First-principles data

compound & system & method & remark & result \\
\hline
H-terminated Si(100)-(2×1) with one H per dimer atom & reaction Si-H* + Si2H6 → Si-SiH3* + SiH4 (ligand exchange on a hydrogen-ended surface), 1.18 nm² cell & r²SCAN+rVV10 & its k-points omit Γ, so the gap may be too wide & lowest unoccupied energy level of the product slab with respect to vacuum, without any gaseous by-product -3.57 eV \\
Ge(110) surface with each topmost Ge atom bonded to one H atom & etch step (*Ge)(*GeH)2GeH + H2O(g) → (*Ge)(*GeH)2Ge(OH) + H2(g) (H2O replacing H), 1.36 nm² cell & r²SCAN+rVV10 & its k-points omit Γ, so the gap may be too wide & vacuum-aligned lowest unoccupied level of the product slab, free of gaseous products -3.01 eV \\